First-principles data

At the WC level, orthorhombic Co₃Ag intermetallic [Pmmn, no. 59] shows a magnetization M of 1.32 μ_B/atom.
According to optB88-vdW, a (101̄0) slab of rhombohedral ordered K₂.₅Li₀.₅Sb [R3̄m, no. 166] (5.1 Å slab) has a CBM depth below vacuum of 0.96 eV.
According to MACE-MPA-0 (machine-learned potential), a (101̄0) slab of hexagonal Ca₂RhZn₃ intermetallic [P6₃/mmc, no. 194] (9.2 Å slab) has a surface energy of 0.69 J/m².
According to HSE06, a (101̄0) slab of hexagonal MoCo₂ intermetallic [P6₃/mmc, no. 194] (12.0 Å slab) has an average DOS within approximately ±0.2 eV of the Fermi level of 0.396 states/eV per atom, a DOS spin polarization near E_F of -9.84 % and a maximum site-projected spin moment of 2.199 μ_B.
At the LDA level, a neutral O interstitial in Zr5In3 [P63/mcm] (32-atom cell) shows an average DOS within approximately ±0.4 eV of the Fermi level of 0.993 states/eV per atom.
According to r2SCAN, monoclinic Cd₂Mg₃Se₃Te₃Zn [Cm, no. 8] has a volume of 29.6 A^3/atom.
At the PBEsol level, a neutral Sn monovacancy in cubic rhodium tin antimonide Rh₆SnSb [Fm3̄m, no. 225] (32 atoms per supercell, pure elements as reference) shows an E_form of 4.15 eV.
According to rVV10, Ti2VSe6 [C2/m] has a magnetization M of 0.13 μ_B/atom.
According to HSE06, neutral antisite Cu on the S sublattice in orthorhombic Cu₂GeS₂Se₂Zn [Fmm2, no. 42] (40 atoms per supercell, pure elements as reference) (remark: doubtful: it includes the strain energy of another functional's geometry) has an E_form of 3.21 eV.
At the HSE06 level, orthorhombic Br₃ClCs₂Yb [Immm, no. 71] shows a volume of 39.7 A^3/atom.
According to HSE06, a Hf dopant on a Ti site in L21 AlPd₂Ti (1-in-8 replacement) has an average DOS within approximately ±0.4 eV of the Fermi level of 0.536 states/eV per atom.
According to LDA, the (001) surface of CaTiF6 [Fm-3m] (12.3 Å film) has a surface energy of 0.41 J/m².